Computed values

Within r2SCAN meta-GGA, Mg segregated at the Σ7 (321)[$\bar{1}$11] symmetric tilt grain boundary in fcc Cu (one solute per 0.96 nm² of boundary area) (remark: this method missed its lab check) is found to have a segregation energy at the most stable site, relative to a substitutional site in bulk Cu (negative = favorable segregation) of -0.65 eV.